According to PBEsol, the band of the bend of OH bonded to Si (the lower in wavenumber of 2 such; 2 modes per cell) at the reacting site before the step O-Ru(C5H5)* + HCOOH → O-Ru(O2CH)* + CpH (earlier: RuCp2 binds at O-H and loses Cp as CpH) on α-cristobalite SiO2(101) with 4.9 single silanols per nm² (1.6 nm² cell) (remark: not checked against measurements) has an infrared intensity per cell for polarization perpendicular to the surface of 18 km/mol.